DFT results

Within r²SCAN+U, double perovskite Ba2NiOsO6 is found to have a density of 7.88 g/cm³, an energy above competing phases of -28 meV/atom and a states at Fermi level of 0.60 per eV per atom.
Within r²SCAN+rVV10, CsPbAs in Pmn2_1, #31 is found to have a density of 6.15 g/cm³, an energy above competing phases of 71 meV/atom and a cohesive energy of 2.74 eV/atom.
Rb3Cr4F12 in R-3, #148 was studied in r²SCAN+U, where its density equals 4.06 g/cm³.
LaMgPd in P-62m was studied in r²SCAN+rVV10, where its density equals 6.30 g/cm³, its energy above competing phases equals -10 meV/atom, its cohesive energy equals 4.13 eV/atom and its states at Fermi level equals 0.71 per eV per atom.
NaOH·4H2O in Amm2, #38 was studied in r²SCAN+rVV10, where its density equals 1.42 g/cm³, its energy above competing phases equals 55 meV/atom and its cohesive energy equals 3.54 eV/atom.
RbXeBr3 in P2_13, #198 was studied in r²SCAN+rVV10, where its density equals 3.61 g/cm³, its energy above competing phases equals 144 meV/atom and its cohesive energy equals 1.80 eV/atom.
Within DFT-LDA, P in Pm-3m is found to have a density of 3.66 g/cm³ and a states at Fermi level of 0.31 per eV per atom. In experiments on P (phase not stated), the density is 1.82 g/cm³ (300 K).
LaB3O6 in P63 (no spin) was studied in DFT (PBE), where its density equals 4.78 g/cm³ and its cohesive energy equals 6.79 eV/atom. When LaB3O6 (monoclinic, C2/c) is measured, the density is 4.18 g/cm³ (single crystal).